Computed values

## CsScO2 in Pbca
r²SCAN results
incompressibility: 48 GPa

## Pa₂BaO₆ in C2/m, no. 12, element: O
r²SCAN results
surface oxygen vacancy formation energy: 4.57 eV

## ordered GaSb₀.₂₅P₀.₇₅ in Pmn2₁, no. 31
r²SCAN+rVV10 results
E_f: -0.40 eV/atom

## (013)-oriented CoHfP surface in Pnma, no. 62, spin-restricted
r²SCAN results
surface energy σ: 2.22 J/m²